First-principles data

According to MACE-MPA-0 (machine-learned potential), Sc2GeSiO7 (space group Cm) has a lowest optical phonon at the zone centre (negative if imaginary) of 91.77 cm⁻¹.
According to DFT (PBE), Ta<sub>3</sub>AlC<sub>2</sub> MAX phase has a density of states within about 0.4 eV of the Fermi level of 0.192 states/eV per atom.
At the PBE+D3(BJ) level, MgSn3O4 (space group Cm) (+1.2% uniaxial strain along [001]) shows a calculated smallest direct gap of 1.410 eV.
At the PET-OMat-S (machine-learned potential) level, Ti<sub>2</sub>TaNbRu<sub>4</sub> (space group P4/mmm) shows a shear modulus (Hill average) of 71.23 GPa, a Young's modulus (Hill average) of 192.8 GPa, an elastic constant C11 of 319.7 GPa, an elastic constant C12 of 160.8 GPa, an elastic constant C13 of 180.4 GPa and an elastic constant C33 of 293.2 GPa.
According to DFT (PBE), B2 CoAl (space group Pm-3m) (+1% biaxial strain in the (110) plane) has a volume of 11.8 Å³ per atom.
At the PBE+D3(BJ) level, W<sub>2</sub>Mo<sub>2</sub>S<sub>7</sub>Se (space group Pm) (-1.6% biaxial strain in the (001) plane) (remark: doubtful) shows a mean electron mass of 0.70 electron masses.
At the PW91 level, Tl<sub>2</sub>InSbS<sub>4</sub> (space group P-42m) shows a mean electron mass of 0.41 electron masses.
At the DFT (PBE) level, CaTi<sub>2</sub>Pb<sub>2</sub> (space group P4/nmm) (at 8 GPa) shows a calculated band gap of 0.00 eV.